Simulation summary

RbLi4La [P6/mmm] by PET-OMat-S (machine-learned potential) => formation energy per atom 0.22 eV per atom
wurtzite GaAs by GGA-PBEsol => formation energy per atom -0.31 eV per atom [experimental value: GaAs (F-43m): formation enthalpy -17 kcal/mol (298 K)]
WMo [Cmmm] by GGA-PBE => formation energy per atom 0.00 eV per atom
TiNiSi4 [R-3m] by RPBE (remark: doubtful: it includes the strain energy of another functional's geometry) => formation energy per atom -0.28 eV per atom